Computed values

formula	case	theory	remark	C_Q(⁶⁷Zn) [MHz]
a-InGaZnO4 (cooling rate 270 K/ps)	Zn atom (bonded to 4 O; 3.89 Å from the defect) at interstitial H (charge -1; as a hydroxyl; nearest metals Ga at 2.5 Å, Ga at 2.6 Å, Zn at 2.6 Å, Ga at 2.8 Å and Zn at 2.9 Å)	LAK on r2SCAN geometries	such values missed their lab check; a learned potential made the glass; it may ionize in a larger cell; metals trap two of the electrons, and in HSE06 such forms are almost never as stable as charge +1	32.6